First-principles data

formula  symmetry  functional  remark  formation energy per atom [eV atom⁻¹]
Ca6N2PAs  P4/mmm  PBEsol  -  -1.13
monoclinic yttrium gallium indium nitride (YGa2InN4)  #10  PET-MAD-S 1.6 (machine-learned potential)  -  -0.52
trigonal mercury zinc oxide (HgZnO2)  #156  PBEsol  -  -0.80
InAlPBi  R3m  PET-MAD-S 1.6 (machine-learned potential)  -  -0.13
orthorhombic titanium cadmium silicide (Ti2CdSi)  #74  PET-OMAD-S (machine-learned potential)  -  -0.32
LuAgV4O12  P-1  PBEsol  -  -2.38
rhombohedral In4PAs3  #160  PBE+D3(BJ)  doubtful: it includes the strain energy of another functional's geometry  -0.17
monoclinic magnesium gold tin selenide (MgAu2SnSe4)  #12  PET-OMAD-S (machine-learned potential)  -  -0.33
Hg3ZnS3Se  Pm  r2SCAN  doubtful  -0.37
Sn3Se2  P21/m  r2SCAN  doubtful: it includes the strain energy of another functional's geometry  -0.16
Ca2SbVO6  I4/m  LDA  doubtful: it includes the strain energy of another functional's geometry  -2.50
trigonal tin rhenium sulfide (SnReS4)  #156  PET-OMat-S (machine-learned potential)  doubtful: it includes the strain energy of another functional's geometry  -0.20